Simulation summary

Ru (P63/mmc), free-standing 1.15 nm diameter [10-10] nanowire, 36 atoms per repeat
functional: r2SCAN meta-GGA
remark: this method missed its lab check on elements' work functions; magnetic here, unlike the bulk, perhaps spuriously
WF: 4.38 eV

rhodium aluminide (RhAl) (Pm$\bar{3}$m, cubic), free-standing (110) slab, 0.21 nm thick,, 1-atom-thick layer
functional: PBEsol on rescaled r2SCAN geometries
remark: this method missed its lab check on elements' work functions
WF: 5.19 eV

CH$_3$* adlayer on TiSi(210) (Si termination, b < c < a), A = 0.97 nm²
functional: rev-vdW-DF2
Φ(θ = 1.0 nm⁻²): 4.16 eV
average QTAIM (Bader) charge per adsorbate at 1.0 nm⁻²: -0.70 e
Φ(θ = 2.1 nm⁻²): 3.79 eV
average QTAIM (Bader) charge per adsorbate at 2.1 nm⁻²: -0.72 e
Φ(θ = 4.1 nm⁻²): 3.57 eV
average QTAIM (Bader) charge per adsorbate at 4.1 nm⁻²: -0.67 e

Al(111) + 10.9 H/nm² (adsorbed on the bare surface), cell area 0.83 nm²
functional: RPBE//r2SCAN+rVV10
remark: a rebuilt layer, which a real surface needn't reach; r2SCAN+rVV10 missed its lab check on level shifts
work function (WF): 4.11 eV
work-function difference, modified minus unmodified surface: 0.09 eV